Calculated properties

Mo2Se3Te (No. 6), In-for-Mo substitution (next to 2 Mo, 5 Se and 1 Te), 1-in-8 replacement; r2SCAN meta-GGA; N(E) within ~0.4 eV of E_F: 0.297 states/eV per atom
Zr2Ni4InGa (P-3m1), (11-20) surface, 10.4 Å film; r2SCAN meta-GGA; N(E) within ~0.2 eV of E_F: 0.696 states/eV per atom
YNbN2 (Pnma), (010) surface, 6.5 Å film; DFT-LDA (remark: doubtful: it includes the strain energy of another functional's geometry); E_surf: 2.49 J/m^2
HfCrAl6 (P4/mmm), neutral Cr-on-Hf antisite, 32-atom cell, from the pure elements; r2SCAN+rVV10; formation energy E_f: 1.73 eV
NiRuHfSi2 (No. 119), (100) slab, d_slab = 7.6 Å; DFT-LDA; work function φ: 4.81 eV
Pd2OCl2 (I41/amd), neutral Pd vacancy, 30-atom cell, from the pure elements; DFT (PBEsol); formation energy E_f: 1.65 eV
NiCuAl2 (R3m); r2SCAN+rVV10; N(E) within ~0.2 eV of E_F: 0.419 states/eV per atom; average band velocity magnitude at E_F: 5.461 10⁵ m/s
Ag2Ca3Ge4 (No. 12), Sb-for-Ge substitution (3-fold site), 1-in-12 replacement; r2SCAN meta-GGA; a: 11.26 angstrom; lattice parameter b: 4.348 angstrom; c: 8.577 angstrom; ⟨d_NN⟩ (dopant site, 3-fold coordination): 2.810 angstrom; relative variation of the volume per atom: 1.633 %
Ruddlesden-Popper ZrBa2O4, Lu-for-Ba substitution, 1-in-10 replacement; r2SCAN meta-GGA; a: 4.195 angstrom; c: 13.26 angstrom; ⟨d_NN⟩ (dopant site, 9-fold coordination): 2.735 angstrom; relative variation of the volume per atom: -1.597 %
Ru2LaGeP (No. 107); DFT-LDA; theoretical E_g: 0.00 eV
Ge3Si2C (I-4m2), neutral Ge vacancy (next to 4 Si), 54-atom cell; HSE06 hybrid DFT; N(E) within ~0.4 eV of E_F: 0.065 states/eV per atom
NiTi4Ge3 (No. 140); DFT (PBEsol); K_0: 152 GPa
HoOH (No. 216); r2SCAN meta-GGA; highest spin magnetic moment among all atomic sites: 3.897 Bohr magnetons
GaIr3La4 (No. 25), Fe-for-Ir substitution (site 2 of 3), 1-in-12 replacement; MACE-MPA-0 (machine-learned potential); substitution energy E_sub: 1.77 eV
Zn3Pd2Sc3 (No. 189); r2SCAN+D3(BJ); mean atomic volume: 17.6 Å^3/atom
BaZnOS (Pca21), (100) surface, 12.5 Å film; sX-LDA; ionization energy: 4.91 eV
NbTaV2O8 (No. 35), neutral Nb-on-vanadium antisite defect (site 2 of 2), 24-atom supercell; DFT (PBEsol); N(E) within ~0.4 eV of E_F: 0.412 states/eV per atom; spin polarisation in the vicinity of the Fermi level: 43.70 %; total magnetic moment per cell: 7.66 Bohr magnetons; highest spin magnetic moment among all atomic sites: 1.847 Bohr magnetons
RhNb (No. 123), (101) slab, d_slab = 4.6 Å; TM (remark: doubtful: the cells may differ in a second way, such as a distortion that only some of them made, so their differences needn't come from the stated change); work function φ: 4.68 eV
CoNiAg14 (Cmmm); PET-OMat-S (machine-learned potential); mean atomic volume: 17.0 Å^3/atom
EuC2 (No. 139), (100) slab, d_slab = 3.8 Å; SCAN+rVV10 (remark: doubtful); work function φ: 3.73 eV
β-Al2TiO5 (Cmcm), W substituting for Ti, 1 in 6; DFT (PBEsol) (remark: doubtful: differences from other cells or methods may come from unequal k-meshes, smearings or other settings); highest spin magnetic moment among all atomic sites: 0.760 Bohr magnetons
AlAuNb (No. 107), neutral Au vacancy, relative to the pure elements, supercell of 27 atoms; HSE06 hybrid DFT (remark: doubtful: it includes the strain energy of another functional's geometry); formation energy E_f: 1.28 eV
Sc5Ge3 (No. 69); r2SCAN meta-GGA; a: 10.22 angstrom; lattice parameter b: 10.22 angstrom; c: 12.39 angstrom
GaAlInP2As (No. 5); r2SCAN meta-GGA; enthalpy of formation: -0.51 eV per atom